* RbTbSe2 (space group R-3m): RPBE (remark: 4f levels left out) calculated minimum direct energy gap 2.79 eV
* Pb2VO2(SeO3)2Cl (space group P21), using the r²SCAN-relaxed structure: an optimally tuned hybrid with spin-orbit coupling calculated minimum direct energy gap 3.19 eV
* Na2W2O7 (space group Cmce): HSEsol calculated minimum direct energy gap 5.57 eV
* chalcopyrite CuInS2 (space group I-42d), on the r2SCAN structure: r2SCAN0 calculated minimum direct energy gap 2.06 eV [observed: band gap = 1.5 eV (tetragonal, direct)]
* Ga2Sn2S5 (space group Pna21), using the r²SCAN-relaxed structure: PBE0 calculated minimum direct energy gap 3.02 eV
* Ba3ThSe7 (space group Imm2), r2SCAN+rVV10 optimized structure: G0W0 from PBE calculated minimum direct energy gap 2.17 eV
* Na2Ti2As2O (space group I4/mmm): PBE0 calculated minimum direct energy gap 1.16 eV
* CdMoTeO6 (space group P-421m), on the r2SCAN+rVV10 structure: r2SCANh calculated minimum direct energy gap 4.27 eV [observed: band gap = 3.59 eV (tetragonal)]
* perovskite KNiF3 (space group Pm-3m): AM05 calculated minimum direct energy gap 1.07 eV [observed: band gap = 6.2 eV (cubic perovskite, approximate value)]
* defect chalcopyrite HgIn2Te4 (space group I-4), on the r2SCAN+rVV10 structure: an optimally tuned hybrid with spin-orbit coupling calculated minimum direct energy gap 1.12 eV [observed: band gap = 0.86 eV (defect chalcopyrite (uncertain), 298 K)]
* zinc-blende GaAs (space group F-43m), using the r²SCAN-relaxed structure: HISS calculated minimum direct energy gap 1.73 eV [observed: band gap = 1.4 eV (zincblende)]
* CsMnBr3 (space group P63/mmc): r2SCANh calculated minimum direct energy gap 4.59 eV